Computed values

formula & case & functional & remark & bond dissociation energy at 0 K [eV] \\
\hline
F atom loss from gaseous PF$_5$ to form PF$_4$ & - & B2GP-PLYP-D3(BJ)//ωB97X-D3(BJ) & not checked against measurements & 5.51 \\
gas-phase dissociation ScCl3(OMe2) → ScCl2(OMe2) + Cl & - & ωB97M-V//ωB97X-D3(BJ) & not checked against measurements & 5.16 \\
the gas-phase dissociation CuCl(PMe3) → CuCl + PMe3 & - & ωB97M-V//ωB97X-D3(BJ) & not checked against measurements & 2.19 \\
gas-phase dissociation InBr3(OMe2) → InBr2(OMe2) + Br & - & r2SCAN-D4//ωB97X-D3(BJ) & not checked against measurements & 3.37 \\
Pt(PF$_3$)$_2$(g) dissociating to Pt(PF$_3$)(g) and PF$_3$(g) & - & r2SCAN-D4//ωB97X-D3(BJ) & not checked against measurements & 2.04 \\
CoCl(CO)$_2$(g) dissociating to CoCl(CO)(g) and CO(g) & - & CCSD(T)//ωB97X-D3(BJ) & not checked against measurements & 0.96 \\
the gas-phase dissociation TaH2 → TaH + H & - & CCSD(T)//ωB97X-D3(BJ) & not checked against measurements; a ground state's spin is unsure & 2.69 \\
loss of one Bi atom from Bi(NH$_2$) to give NH$_2$ in the gas phase & - & B2GP-PLYP-D3(BJ)//ωB97X-D3(BJ) & not checked against measurements & 2.02 \\
Cl atom loss from gaseous SnFCl$_3$ to form SnFCl$_2$ & - & CCSD(T)//ωB97X-D3(BJ) & not checked against measurements & 3.61 \\
O atom loss from gaseous N$_2$O to form N$_2$ & parent molecule: nitrous oxide & PBE0-D3(BJ)//ωB97X-D3(BJ) & not checked against measurements & 2.02 \\
the gas-phase dissociation SbOCl3 → SbCl3 + O & - & CCSD(T)//ωB97X-D3(BJ) & not checked against measurements & 2.46 \\
gas-phase dissociation nBuSH → nPr + CH2SH & parent molecule: 1-butanethiol & r2SCAN-D4//ωB97X-D3(BJ) & not checked against measurements & 3.10 \\
gas-phase dissociation SiMe3(NMe2) → SiMe3 + NMe2 & - & PBE0-D3(BJ)//ωB97X-D3(BJ) & not checked against measurements & 3.83 \\
F atom loss from gaseous SnHF to form SnH & - & PBE0-D3(BJ)//ωB97X-D3(BJ) & not checked against measurements & 4.80 \\
SF–SF bond cleavage in gas-phase S$_2$F$_2$ & parent molecule: disulfur difluoride & ωB97M-V//ωB97X-D3(BJ) & not checked against measurements & 3.32 \\
H atom loss from gaseous SiH(OH)$_3$ to form Si(OH)$_3$ & - & r2SCAN-D4//ωB97X-D3(BJ) & not checked against measurements & 3.89 \\
H atom loss from gaseous BH$_3$(AsH$_3$) to form BH$_2$(AsH$_3$) & - & PBE0-D3(BJ)//ωB97X-D3(BJ) & not checked against measurements & 3.89 \\
the gas-phase dissociation CuCl(NH3) → CuCl + NH3 & - & B2GP-PLYP-D3(BJ)//ωB97X-D3(BJ) & not checked against measurements & 1.86 \\
gas-phase dissociation GaMe2I → GaMeI + CH3 & - & r2SCAN-D4//ωB97X-D3(BJ) & not checked against measurements & 2.87 \\
gas-phase dissociation SiF2(SMe) → SiF2 + SMe & - & ωB97M-V//ωB97X-D3(BJ) & not checked against measurements & 1.45 \\
gas-phase dissociation Ta(NtBu)H2 → TaH2 + NtBu & - & PBE0-D3(BJ)//ωB97X-D3(BJ) & not checked against measurements; a ground state's spin is unsure & 6.23 \\
the gas-phase dissociation ZnMe(SiH3) → ZnMe + SiH3 & - & CCSD(T)//ωB97X-D3(BJ) & not checked against measurements & 3.02 \\
Cl atom loss from gaseous TiClI to form TiI & - & r2SCAN-D4//ωB97X-D3(BJ) & not checked against measurements & 4.97 \\
the gas-phase dissociation ZrCl2(OH)2 → ZrCl(OH)2 + Cl & - & B2GP-PLYP-D3(BJ)//ωB97X-D3(BJ) & not checked against measurements & 5.08 \\
the gas-phase dissociation PFBr → PBr + F & - & r2SCAN-D4//ωB97X-D3(BJ) & not checked against measurements & 4.78 \\
gas-phase dissociation Hf(SiMe3)Cl3 → HfCl3 + SiMe3 & - & B2GP-PLYP-D3(BJ)//ωB97X-D3(BJ) & not checked against measurements & 2.80 \\
F atom loss from gaseous CuF(OH) to form Cu(OH) & - & B2GP-PLYP-D3(BJ)//ωB97X-D3(BJ) & not checked against measurements; the double hybrid and the other functionals disagree & 3.21 \\
Al(SH)$_3$(g) dissociating to Al(SH)$_2$(g) and SH(g) & - & CCSD(T)//ωB97X-D3(BJ) & not checked against measurements & 3.97 \\
the gas-phase dissociation Ni(vtms)(CO)2 → Ni(CO)2 + SiMe3(vinyl) & vtms: vinyltrimethylsilane & PBE0-D3(BJ)//ωB97X-D3(BJ) & not checked against measurements & 1.57 \\
gas-phase dissociation SnMeBr → SnBr + CH3 & - & B2GP-PLYP-D3(BJ)//ωB97X-D3(BJ) & not checked against measurements & 2.30 \\
F atom loss from gaseous InF$_3$ to form InF$_2$ & - & r2SCAN-D4//ωB97X-D3(BJ) & not checked against measurements & 4.27 \\
gas-phase dissociation GaMe(NMe3) → GaMe + NMe3 & - & ωB97M-V//ωB97X-D3(BJ) & not checked against measurements & 0.45 \\